Q: What does GGA-PBE give for tetragonal LaB5C (110) in No. 99 (5.9 Å film)?
A: The calculated band gap is 0.27 eV.

Task: estimate the GGA-PBE result for the (001) surface of PtGe2 in Pnnm (7.3 Å film).
Answer: calculated band gap 0.00 eV
As measured, bulk PtGe2 (Pnnm) has a band gap of 0 eV (metallic, no gap).

Task: estimate the r²SCAN result for trigonal SnGeSi4 in No. 156.
Answer: calculated band gap 0.37 eV

Task: estimate the GGA-PBE result for a (001)-cut slab of CrB (chromium monoboride) (about 7 Å thick, with W for the outermost Cr) (remark: doubtful).
Answer: calculated band gap 0.00 eV

Q: What does r²SCAN give for the (11-20) surface of InAlAsSb in R3m (8.7 Å film)?
A: The calculated band gap is 1.20 eV.

Task: estimate the GGA-PBEsol result for rhombohedral MgHfO3 (magnesium hafnate) in No. 148.
Answer: calculated band gap 4.98 eV

Q: What does WC give for monoclinic In3PAsSb in No. 8?
A: The calculated band gap is 0.00 eV.

Task: estimate the PW91 result for monoclinic ordered Hf0.5Ti0.5Si (110) in No. 11 (15.1 Å film).
Answer: calculated band gap 0.00 eV

Q: What does r²SCAN give for a (100)-cut slab of AgCuIn4 (about 10 Å thick, with Al for the outermost In)?
A: The calculated band gap is 0.00 eV.

Q: What does GLLB-SC give for a two-dimensional (2D) nanosheet of trigonal CaH2O2 in No. 164 (3 layers)?
A: The calculated band gap is 8.58 eV.

Task: estimate the PBE+D3(BJ) result for the (111) face of auricupride (AuCu3) (10.9 Å film).
Answer: calculated band gap 0.00 eV
Experiment gives bulk AuCu3 (Pm-3m) a band gap of 0 eV (a metal, no gap).

Task: estimate the GGA-PBE result for a two-dimensional (2D) nanosheet of monoclinic NbMoS4 in No. 12 (1 layer).
Answer: calculated band gap 0.00 eV

Task: estimate the DFT-LDA result for monoclinic ordered K2Sn0.5Si0.5O3 in No. 11.
Answer: calculated band gap 2.86 eV

Q: What does GGA-PBE give for the (001) surface of NaBiO2 in C2/c (9.6 Å film)?
A: The calculated band gap is 1.93 eV.

Task: estimate the HSE06@PBE result for a (110) film of GaSb (about 11 Å thick).
Answer: calculated band gap 0.94 eV

Q: What does r²SCAN give for the (010) surface of ScNbSi2 in Pmc21 (10.4 Å film)?
A: The calculated band gap is 0.00 eV.